With RPBE//rev-vdW-DF2, we obtain for the reaction Ru(chd)(CO)3* → Ru(cyclo[CH2CHCHCHCHCH])(CO)3* + H* on Ru(0001) precovered with 1.3 chd per nm² (1.59 nm² cell, chd: 1,3-cyclohexadiene) (remark: the search may have missed a lower arrangement of the layer) a transition-state energy relative to the adsorbed reactant of 0.90 eV, an energy of the activated complex relative to the reactant in the gas phase of 0.05 eV and a ΔEa,app (covered − clean), with gas-phase reference states of 0.33 eV.